[r²SCAN+rVV10] α-cristobalite SiO2(101) with 4.9 NH2 per nm², band of the C-H stretch of CH2 bonded to C and N (the lower in wavenumber of 2 such; 5 modes per cell) at the reacting site after the step N-H* + Hf(NEtMe)4 → N-Hf(NEtMe)3* + HNEtMe, 1.6 nm² cell (remark: such values missed their lab check in r2SCAN+rVV10; one of several forms of this termination; the product may have lower forms): lower end of the band's harmonic frequency range = 2896 cm⁻¹, harmonic frequency ω of the band's highest-frequency mode = 2979 cm⁻¹, vibrational wavenumber (harmonic, probing field normal to the surface) = 2933 cm⁻¹, harmonic wavenumber for an electric field parallel to the surface = 2916 cm⁻¹